Formula  Space group  Case  Method  Result  measured
orthorhombic Cr₂SeTe  Amm2  -  MACE-MPA-0 (machine-learned potential)  Voigt–Reuss–Hill shear modulus 20.29 GPa; isotropic Young's modulus in the Voigt–Reuss–Hill (VRH) scheme 53.88 GPa  -
3R-WS2  R3m  at 0.5 GPa  HSE06@PBE  theoretical minimum vertical band gap 2.474 eV  WS2 (3R, R3m) at ambient pressure: smallest direct gap = 2.06 eV (77 K, A exciton transition energy, exciton binding not added)